- gas-phase dissociative ionization e⁻ + SiF(OMe)3 → Si(OMe)3⁺ + F + 2 e⁻: ωB97M-V//ωB97X-D3(BJ) (remark: not checked against measurements) thermochemical threshold at 0 K 13.06 eV
- the gas-phase ion-pair formation e⁻ + InCl3(AsH3) → InCl3⁻ + AsH3⁺ + e⁻: B2GP-PLYP-D3(BJ)//ωB97X-D3(BJ) (remark: not checked against measurements) thermochemical threshold at 0 K 7.91 eV